Calculations on an In atom (bonded to 6 O; 2.46 Å from the defect) at interstitial H (charge -1; as a hydroxyl; nearest metals In at 2.3 Å, In at 2.5 Å, Zn at 2.5 Å, Zn at 2.6 Å and Zn at 2.7 Å) in amorphous In-Ga-Zn oxide (In:Ga:Zn = 2:1:3) with r²SCAN (remark: not checked against measurements; a learned potential made the glass; metals trap two of the electrons, and in HSE06 such forms are almost never as stable as charge +1; without the cell's charged background, about 0.2 eV higher per unit of positive charge; with the core hole its sign may differ) yield an initial-state In 1s binding-energy shift (relative to its element's mean in the defect-free film) of 0.22 eV and an initial-state In 1s binding-energy shift (relative to the same atom without the defect) of 0.10 eV. With r²SCAN, we obtain for an In atom (bonded to 5 O; 3.54 Å from the defect) at interstitial H (charge -1; as H on metal; nearest metals Zn at 1.7 Å, Zn at 1.8 Å, Zn at 2.8 Å, Zn at 3.1 Å and In at 3.5 Å) in amorphous In-Zn oxide (In:Zn = 1:1) (remark: not checked against measurements; a learned potential made the glass; usually not the lowest form at this charge; without the cell's charged background, about 0.2 eV higher per unit of positive charge; with the core hole its sign may differ) an initial-state In 1s binding-energy shift (relative to its element's mean in the defect-free film) of 0.06 eV and an initial-state In 1s binding-energy shift (relative to the same atom without the defect) of 0.07 eV. With r²SCAN, we obtain for an In atom (bonded to 5 O; 3.72 Å from the defect) at an O vacancy holding one H (charge +1; as H on metal; the missing O was bonded to 3 In and 1 Ga; nearest metals Ga at 1.7 Å, In at 2.4 Å, In at 2.4 Å, In at 2.8 Å and Zn at 3.5 Å) in amorphous In-Ga-Zn-O (In:Ga:Zn = 5:1:6) (remark: not checked against measurements; a learned potential made the glass; without the cell's charged background, about 0.2 eV higher per unit of positive charge; with the core hole its sign may differ) an initial-state In 1s binding-energy shift (relative to its element's mean in the defect-free film) of 0.11 eV and an initial-state In 1s binding-energy shift (relative to the same atom without the defect) of 0.00 eV. With r²SCAN, we obtain for an In atom (bonded to 6 O; 3.87 Å from the defect) at an O vacancy (charge +2; the missing O was bonded to 3 Ga; nearest metals Ga at 1.4 Å, Ga at 2.2 Å, Ga at 2.4 Å, Ga at 3.4 Å and Ga at 3.5 Å) in In-Ga-O in the amorphous phase (In:Ga at. ratio 1:5) (remark: not checked against measurements; a learned potential made the glass; the structure isn't a minimum in HSE06; includes a lasting rearrangement of the glass; without the cell's charged background, about 0.2 eV higher per unit of positive charge; with the core hole its sign may differ) an initial-state In 1s binding-energy shift (relative to its element's mean in the defect-free film) of -0.19 eV and an initial-state In 1s binding-energy shift (relative to the same atom without the defect) of 0.31 eV. Calculations on an In atom (bonded to 5 O; to 6 O without the defect; 2.78 Å from the defect) at an O vacancy holding two H (charge 0; as two H on metals; the missing O was bonded to 2 In and 2 Zn; nearest metals In at 2.0 Å, Zn at 2.1 Å, Zn at 2.2 Å, In at 2.9 Å and Ga at 3.1 Å) in amorphous In-Ga-Zn-O (In:Ga:Zn = 1:1:4) with r²SCAN (remark: not checked against measurements; a learned potential made the glass; with the core hole its sign may differ) yield an initial-state In 1s binding-energy shift (relative to its element's mean in the defect-free film) of 0.07 eV and an initial-state In 1s binding-energy shift (relative to the same atom without the defect) of 0.27 eV. Calculations on an In atom (bonded to 5 O; 2.88 Å from the defect) at an O vacancy holding two H (charge +2; as one H on metal and a hydroxyl; the missing O was bonded to 2 In and 2 Zn; nearest metals Zn at 2.2 Å, In at 2.2 Å, Zn at 2.3 Å, In at 2.6 Å and In at 2.9 Å) in In-Zn-O in the amorphous phase (In:Zn at. ratio 2:1) with r²SCAN (remark: not checked against measurements; a learned potential made the glass; includes a lasting rearrangement of the glass; without the cell's charged background, about 0.2 eV higher per unit of positive charge; with the core hole its sign may differ) yield an initial-state In 1s binding-energy shift (relative to its element's mean in the defect-free film) of 0.15 eV and an initial-state In 1s binding-energy shift (relative to the same atom without the defect) of 0.23 eV. With r²SCAN, we obtain for an In atom (bonded to 6 O; to 5 O without the defect; 3.97 Å from the defect) at interstitial H (charge +1; as a hydroxyl; nearest metals In at 2.5 Å, In at 2.6 Å, In at 2.8 Å, Ga at 2.8 Å and In at 3.1 Å) in amorphous In-Ga oxide (In:Ga = 2:1) (remark: not checked against measurements; a learned potential made the glass; without the cell's charged background, about 0.2 eV higher per unit of positive charge; with the core hole its sign may differ) an initial-state In 1s binding-energy shift (relative to its element's mean in the defect-free film) of 0.45 eV and an initial-state In 1s binding-energy shift (relative to the same atom without the defect) of 0.11 eV. Calculations on an In atom (bonded to 6 O; 3.83 Å from the defect) at an O vacancy (charge 0; the missing O was bonded to 4 In; nearest metals In at 2.0 Å, In at 2.1 Å, In at 2.3 Å, In at 2.8 Å and In at 3.4 Å) in amorphous In2O3 with r²SCAN (remark: not checked against measurements; a learned potential made the glass; the structure isn't a minimum in HSE06; it may ionize in a larger cell; with the core hole its sign may differ) yield an initial-state In 1s binding-energy shift (relative to its element's mean in the defect-free film) of 0.11 eV and an initial-state In 1s binding-energy shift (relative to the same atom without the defect) of 0.04 eV. Calculations on an In atom (bonded to 5 O; 2.05 Å from the defect) at an O vacancy (charge +2; the missing O was bonded to 3 In; nearest metals In at 1.9 Å, In at 2.0 Å, In at 2.2 Å, In at 3.7 Å and In at 3.9 Å) in In-Zn-O in the amorphous phase (In:Zn at. ratio 5:1) with r²SCAN (remark: not checked against measurements; a learned potential made the glass; without the cell's charged background, about 0.2 eV higher per unit of positive charge; with the core hole its sign may differ) yield an initial-state In 1s binding-energy shift (relative to its element's mean in the defect-free film) of 0.29 eV and an initial-state In 1s binding-energy shift (relative to the same atom without the defect) of -0.02 eV. Calculations on an In atom (bonded to 5 O; to 6 O without the defect; 2.51 Å from the defect) at an O vacancy (charge +2; the missing O was bonded to 4 In; nearest metals In at 2.2 Å, In at 2.5 Å, In at 2.5 Å, In at 2.6 Å and In at 3.1 Å) in amorphous In-Ga-Zn-O (In:Ga:Zn = 4:1:1) with r²SCAN (remark: not checked against measurements; a learned potential made the glass; without the cell's charged background, about 0.2 eV higher per unit of positive charge; with the core hole its sign may differ) yield an initial-state In 1s binding-energy shift (relative to its element's mean in the defect-free film) of 0.42 eV and an initial-state In 1s binding-energy shift (relative to the same atom without the defect) of 0.55 eV. Calculations on an In atom (bonded to 6 O; 3.16 Å from the defect) at interstitial H (charge -1; as a hydroxyl; nearest metals Ga at 2.3 Å, Ga at 2.5 Å, In at 2.5 Å, In at 3.2 Å and In at 3.2 Å) in amorphous In-Ga oxide (In:Ga = 1:1) with r²SCAN (remark: not checked against measurements; a learned potential made the glass; metals trap two of the electrons, and in HSE06 such forms are almost never as stable as charge +1; includes a lasting rearrangement of the glass; without the cell's charged background, about 0.2 eV higher per unit of positive charge; with the core hole its sign may differ) yield an initial-state In 1s binding-energy shift (relative to its element's mean in the defect-free film) of -0.62 eV and an initial-state In 1s binding-energy shift (relative to the same atom without the defect) of -0.23 eV. Calculations on an In atom (bonded to 5 O; 3.85 Å from the defect) at an O vacancy (charge +2; the missing O was bonded to 4 In; nearest metals In at 2.3 Å, In at 2.4 Å, In at 2.5 Å, In at 2.6 Å and Ga at 3.5 Å) in amorphous In-Ga-Zn-O (In:Ga:Zn = 3:1:2) with r²SCAN (remark: not checked against measurements; a learned potential made the glass; without the cell's charged background, about 0.2 eV higher per unit of positive charge; with the core hole its sign may differ) yield an initial-state In 1s binding-energy shift (relative to its element's mean in the defect-free film) of 0.39 eV and an initial-state In 1s binding-energy shift (relative to the same atom without the defect) of 0.39 eV.